Calculated properties

crystal  symmetry  system  theory  DOS within ~0.2 eV of EF [states/eV per atom]
LaCrGe3  P63/mmc  treated as non-magnetic  PBEsol  0.734